Calculated properties

* bare Mo(110) slab, surface Mo atom (bonded to 10 Mo, and to C and O of the adsorbate; 0.1 Å above the adsorbate-free surface's top heavy atom; one of 6 alike) beside the adsorbed product of the step W(CO)5* → W(CO)4* + CO* (earlier: W(CO)6 dissociates at its bond to CO), adsorbed at an areal density of 0.89/nm²: RPBE ΔSCF on r²SCAN+rVV10 geometries (remark: its lab check passed, but had no case like this; the product may have lower forms) Fermi-referenced Mo 3d5/2 XPS binding energy calibrated to a single measured peak 227.79 eV, XPS chemical shift of Mo 3d5/2 from the substrate component -0.11 eV